DFT results

Q: What does r2SCAN on HSE06 geometries give for a N–N defect pair (N_{O}–N_{O}) in A-La2O3 (charge -1, spin 1/2, on the O site with 6 La at a mean 2.73 Å and the O site with 4 La at a mean 2.39 Å, about Cs symmetry) (remark: this charge is never the stable one)?
A: The N↑ − N↓ summed over all La atoms is 0.04 electrons, the N↑ − N↓ summed over all N atoms is 0.91 electrons and the N↑ − N↓ summed over all O atoms is 0.06 electrons.